GGA-PBEsol gives the wurtzite aluminium arsenide(112̄0) surface (film 12.0 angstroms in thickness) an E_surf of 0.73 J/m^2. r²SCAN predicts that Ag2IBr in P4/mmm has a volume of 26.5 Å³/atom. r²SCAN predicts that the tetragonal barium dioxide(001) surface in I4/mmm (film 6.8 angstroms in thickness) has a calculated E_g^dir of 3.014 eV. GGA-PBE predicts that the v_Zn⁰ defect (site 2 of 2) in ordered ZnGa₀.₅Al₁.₅O₄ in Cm (28-atom cell, chemical potentials of the pure elements) (remark: doubtful: it includes the strain energy of another functional's geometry) has a ΔE_f of 5.35 eV. GGA-PBEsol predicts that Hf₅CN₄ in R3̄m has an E_f of -1.81 eV/atom. GGA-PBEsol gives cubic rubidium tetrahydridoborate in F4̄3m a calculated E_g^dir of 5.937 eV. r²SCAN predicts that Al₃BP₄ in P4̄3m has a volume of 18.1 Å³/atom. GGA-PBEsol predicts that ordered W₀.₂₅Mo₀.₇₅ in P4/mmm has a lattice parameter a of 4.436 Å and a unit cell dimension c of 3.134 Å. GGA-PBE predicts that rock-salt niobium(IV) carbide has a lattice parameter a of 4.483 Å, a ρ of 7.735 g cm⁻³, an average nearest-neighbor distance of 2.241 Å and an average distance d_avg from C to the 6 nearest atoms of 2.241 Å. When it is measured, a = 4.47 Å (fcc, 298 K) and the density is 7.785 g/cm³ (NaCl type, theoretical density). DFT-LDA predicts that Sr₂WCrO₆ in P4/mmm has a volume of 11.6 Å³/atom. GGA-PBEsol gives Li2Ga2SO3 in Pc a m_e* of 0.36 m_e. GGA-PBEsol predicts that the ordered ZnS₀.₅Se₀.₅(101̄0) surface in P6₃mc (film 10.1 angstroms in thickness) has an average nearest-neighbor distance of 2.299 Å, a film thickness measured between the outermost atomic centers of 9.664 Å and a shortest interatomic distance of 2.240 Å. HSE predicts that the ordered Cd₀.₄Zn₀.₆S₀.₆Se₀.₄(112̄0) surface in R3m (film 6.0 angstroms in thickness) has a calculated VBM–CBM gap of 3.17 eV. GGA-PBE predicts that ordered Ba₀.₅Ca₀.₅Al₄ in Cmmm has a N(E) within ~0.4 eV of E_F of 0.301 states/eV per atom. PBE+D3(BJ) gives a sheet of BiSbS3 in Cm (1 layer) an ionization potential of 6.21 eV. HSE gives the v_Ge⁰ defect in TiGeO₄ in I4₁/a (calculated in a cell of 24 atoms) a calculated HOMO-LUMO gap of 1.596 eV, a net spin magnetic moment per cell of 4 μ_B and a highest spin magnetic moment among all atomic sites of 0.713 μ_B. GGA-PBEsol gives YInAsBr₃ in Pmmm a volume of 30.2 Å³/atom. PET-OMat-S (machine-learned potential) predicts that LiNiOS in P3m1 (remark: doubtful: it relaxed to a cell whose proportions differ from the given one's by over 8%) has a volume of 11.8 Å³/atom. DFT-LDA predicts that Cs₄Ag₂SbBi in Amm2 has a m_e* of 0.20 m_e. GGA-PBE predicts that a (101̄0) thin film of ordered Ga₀.₅Al₀.₅ (thickness ≈ 8 Å, indexed as {211} in the underlying cubic cell, In substituted for the outermost Al) (remark: doubtful) has a N(E) within ~0.2 eV of E_F of 0.441 states/eV per atom. HSE predicts that Au substituting for Pt in PtI2 in P-1 (1 in 12) (remark: doubtful) has a calculated width of the largest electronic gap close to E_F of 0.529 eV and a net spin magnetic moment per cell of 1 μ_B. GGA-PBEsol predicts that the Se_Cl defect (site 2 of 4) in potassium tetrachloridoferrate(III) in P2₁/c (site fraction 1/16) has a net spin magnetic moment per cell of 19 μ_B and a highest spin magnetic moment among all atomic sites of 3.724 μ_B. r²SCAN predicts that rhombohedral BiAlO₃ in R3c has a lattice parameter a of 5.369 Å and a unit cell dimension c of 13.33 Å. Experiment gives it a = 5.375, c = 13.393 Å (trigonal). GGA-PBEsol gives NiPt₃Si₄ in Pm a calculated VBM–CBM gap of 0.00 eV.